First-principles data

Formula & Symmetry & Method & Total magnetic moment per atom [Bohr magnetons per atom] \\
\hline
orthorhombic Zn₅Co₇BC₂ & Pmma & PBE & 0.03 \\
Mn3SnO & P-4m2 & r²SCAN & 0.00 \\